{"formula": "Ti₆Pt₇Al₁₆", "sg": "Fm3̄m, no. 225", "case": "hafnium substituting for titanium, 1 in 6", "xc": "r²SCAN", "a-axis lattice constant [angstrom]": 12.19, "mean dopant–neighbour distance over the 16 closest atoms [angstrom]": 3.057, "relative change in volume per atom [%]": 0.676}
{"formula": "Y₂AgCu₄Ga₃", "sg": "P4̄m2, no. 115", "xc": "r²SCAN", "a-axis lattice constant [angstrom]": 4.108, "unit cell dimension c [angstrom]": 10.21}
{"formula": "TiAlN", "sg": "I4̄m2, no. 119", "xc": "r²SCAN", "a-axis lattice constant [angstrom]": 4.171, "unit cell dimension c [angstrom]": 8.143, "ρ_calc [g/cm3]": 4.165, "mean nearest-neighbour (NN) spacing [angstrom]": 2.022, "shortest interatomic contact [angstrom]": 2.001}
{"formula": "VNbO₄", "sg": "P2/c, no. 13", "case": "nitrogen substituting for oxygen (next to 2 Nb and 1 V), 1 in 16", "xc": "HSE06", "a-axis lattice constant [angstrom]": 4.637, "cell parameter along the b axis [angstrom]": 5.581, "unit cell dimension c [angstrom]": 5.007, "mean dopant–neighbour distance over the 3 closest atoms [angstrom]": 2.001, "relative change in volume per atom [%]": -0.185}
{"formula": "BeZn3S4", "sg": "I-42m", "case": "Hg substituting for Zn (site 1 of 2), 1 in 15", "xc": "r²SCAN", "a-axis lattice constant [angstrom]": 5.295, "unit cell dimension c [angstrom]": 10.50, "mean dopant–neighbour distance over the 4 closest atoms [angstrom]": 2.528, "relative change in volume per atom [%]": 1.354}
{"formula": "Sr₄Au₅Ge₃", "sg": "Cm, no. 8", "xc": "r²SCAN", "a-axis lattice constant [angstrom]": 11.16, "cell parameter along the b axis [angstrom]": 4.642, "unit cell dimension c [angstrom]": 11.16}
{"formula": "Y₃Ru₂Al₉", "sg": "Immm, no. 71", "xc": "r²SCAN", "a-axis lattice constant [angstrom]": 4.305, "cell parameter along the b axis [angstrom]": 9.549, "unit cell dimension c [angstrom]": 12.42}
{"formula": "YIn₃Te₄", "sg": "R3̄m, no. 166", "xc": "r²SCAN", "a-axis lattice constant [angstrom]": 4.399, "unit cell dimension c [angstrom]": 46.50}
{"formula": "double perovskite MgLa₂GeO₆", "case": "copper substituting for magnesium, 1 in 4", "xc": "r²SCAN", "a-axis lattice constant [angstrom]": 5.530, "unit cell dimension c [angstrom]": 13.32, "mean dopant–neighbour distance over the 6 closest atoms [angstrom]": 2.063, "relative change in volume per atom [%]": 0.245}
{"formula": "Hf₅NbN₆", "sg": "R32, no. 155", "case": "titanium substituting for hafnium (site 2 of 2), 1 in 20", "xc": "r²SCAN", "a-axis lattice constant [angstrom]": 5.386, "unit cell dimension c [angstrom]": 16.29, "mean dopant–neighbour distance over the 6 closest atoms [angstrom]": 2.223, "relative change in volume per atom [%]": -0.705}
{"formula": "Zn₂HfO₄", "sg": "Imma, no. 74", "xc": "r²SCAN", "a-axis lattice constant [angstrom]": 5.987, "cell parameter along the b axis [angstrom]": 6.267, "unit cell dimension c [angstrom]": 8.744}
{"formula": "SrCa₂Au", "sg": "P4mm, no. 99", "xc": "PBEsol", "a-axis lattice constant [angstrom]": 3.751, "unit cell dimension c [angstrom]": 9.497}
{"formula": "Sc₁₀Sn₃Sb₃", "sg": "P31m, no. 157", "case": "indium substituting for antimony, 1 in 9", "xc": "r²SCAN", "a-axis lattice constant [angstrom]": 8.423, "unit cell dimension c [angstrom]": 6.034, "mean dopant–neighbour distance over the 11 closest atoms [angstrom]": 3.121, "relative change in volume per atom [%]": 0.284}
{"formula": "In₅Ga₃Te₄Se₄", "sg": "P3m1, no. 156", "xc": "r2SCAN+D3(BJ)", "a-axis lattice constant [angstrom]": 4.071, "unit cell dimension c [angstrom]": 34.20}
{"formula": "CuHg₂BSe₄", "sg": "I4̄, no. 82", "case": "zinc substituting for copper, 1 in 5", "xc": "r²SCAN", "a-axis lattice constant [angstrom]": 5.872, "unit cell dimension c [angstrom]": 10.53, "mean dopant–neighbour distance over the 4 closest atoms [angstrom]": 2.463, "relative change in volume per atom [%]": 1.074}
{"formula": "LaPSe", "sg": "Pnma, no. 62", "xc": "r²SCAN", "a-axis lattice constant [angstrom]": 7.652, "cell parameter along the b axis [angstrom]": 3.907, "unit cell dimension c [angstrom]": 9.786, "ρ_calc [g/cm3]": 5.650, "mean nearest-neighbour (NN) spacing [angstrom]": 2.826, "shortest interatomic contact [angstrom]": 2.394}
{"formula": "UPd₅Al₂", "sg": "I4/mmm, no. 139", "case": "tin substituting for aluminum, 12.5% Sn", "xc": "PBEsol", "a-axis lattice constant [angstrom]": 4.148, "unit cell dimension c [angstrom]": 14.75, "mean dopant–neighbour distance over the 12 closest atoms [angstrom]": 2.785, "relative change in volume per atom [%]": 1.477}
{"formula": "LaAlSe₂", "sg": "Pmc2₁, no. 26", "xc": "HSE06", "a-axis lattice constant [angstrom]": 4.140, "cell parameter along the b axis [angstrom]": 5.896, "unit cell dimension c [angstrom]": 8.066, "ρ_calc [g/cm3]": 5.463, "mean nearest-neighbour (NN) spacing [angstrom]": 2.633, "⟨dNN⟩ for Al [angstrom]": 2.443}
{"formula": "LaAg₅", "sg": "P6/mmm, no. 191", "xc": "r²SCAN", "a-axis lattice constant [angstrom]": 5.602, "unit cell dimension c [angstrom]": 4.690}
{"formula": "GaAl₅N₄P₂", "sg": "Cm, no. 8", "case": "silicon substituting for phosphorus (site 2 of 2), 1 in 8", "xc": "r²SCAN", "a-axis lattice constant [angstrom]": 17.90, "cell parameter along the b axis [angstrom]": 3.316, "unit cell dimension c [angstrom]": 5.419, "mean dopant–neighbour distance over the 4 closest atoms [angstrom]": 2.361, "relative change in volume per atom [%]": 0.231}
{"formula": "Cu₃AlTe₄", "sg": "P4̄3m, no. 215", "xc": "r²SCAN", "a-axis lattice constant [angstrom]": 5.829}
{"formula": "CuAuO₂", "sg": "I4₁22, no. 98", "case": "lead substituting for gold, 1 in 8", "xc": "r²SCAN", "a-axis lattice constant [angstrom]": 4.418, "unit cell dimension c [angstrom]": 10.65, "mean dopant–neighbour distance over the 4 closest atoms [angstrom]": 2.360, "relative change in volume per atom [%]": 1.664}
{"formula": "IrCoCuAl", "sg": "F4̄3m, no. 216", "xc": "r²SCAN", "a-axis lattice constant [angstrom]": 5.864, "ρ_calc [g/cm3]": 11.25, "mean nearest-neighbour (NN) spacing [angstrom]": 2.539, "shortest interatomic contact [angstrom]": 2.539}
{"formula": "TiSi2-type RuAl₂", "case": "titanium substituting for ruthenium, 1 in 8", "xc": "r²SCAN", "a-axis lattice constant [angstrom]": 4.749, "cell parameter along the b axis [angstrom]": 8.047, "unit cell dimension c [angstrom]": 8.841, "mean dopant–neighbour distance over the 10 closest atoms [angstrom]": 2.710, "relative change in volume per atom [%]": 2.424}
{"formula": "Pt₂CuIn", "sg": "I4/mmm, no. 139", "xc": "r²SCAN", "a-axis lattice constant [angstrom]": 4.063, "unit cell dimension c [angstrom]": 7.468}
{"formula": "CdZn₂Se₃", "sg": "Cc, no. 9", "case": "iodine substituting for selenium (site 3 of 3), 1 in 18", "xc": "r²SCAN", "a-axis lattice constant [angstrom]": 7.198, "cell parameter along the b axis [angstrom]": 12.52, "unit cell dimension c [angstrom]": 7.139, "mean dopant–neighbour distance over the 4 closest atoms [angstrom]": 2.905, "relative change in volume per atom [%]": 2.891}
{"formula": "ordered Mg₀.₇₅Hg₀.₂₅S", "sg": "Cmmm, no. 65", "case": "arsenic substituting for sulfur (next to 2 Hg and 4 Mg), 1 in 16", "xc": "r²SCAN", "a-axis lattice constant [angstrom]": 7.476, "cell parameter along the b axis [angstrom]": 10.82, "unit cell dimension c [angstrom]": 3.744, "mean dopant–neighbour distance over the 6 closest atoms [angstrom]": 2.711, "relative change in volume per atom [%]": 1.479}
{"formula": "Sr₄Hf₃TiO₁₂", "sg": "P1̄, no. 2", "xc": "r²SCAN", "a-axis lattice constant [angstrom]": 5.713, "cell parameter along the b axis [angstrom]": 5.716, "unit cell dimension c [angstrom]": 8.097}
{"formula": "Hf₃CoSi₃", "sg": "C2/m, no. 12", "xc": "r²SCAN", "a-axis lattice constant [angstrom]": 9.811, "cell parameter along the b axis [angstrom]": 3.806, "unit cell dimension c [angstrom]": 12.65}
{"formula": "Hf₄C₃Ge", "sg": "P6₃/mmc, no. 194", "xc": "r²SCAN", "a-axis lattice constant [angstrom]": 3.301, "unit cell dimension c [angstrom]": 23.92}
{"formula": "BaTiF5", "sg": "C2/c", "xc": "r²SCAN", "a-axis lattice constant [angstrom]": 9.795, "cell parameter along the b axis [angstrom]": 7.103, "unit cell dimension c [angstrom]": 8.145}
{"formula": "Sr2Pd4ZnP3", "sg": "P-4m2", "case": "Cd substituting for Pd (site 1 of 3), 1 in 16", "xc": "r²SCAN", "a-axis lattice constant [angstrom]": 4.287, "unit cell dimension c [angstrom]": 10.04, "mean dopant–neighbour distance over the 4 closest atoms [angstrom]": 2.641, "relative change in volume per atom [%]": 1.123}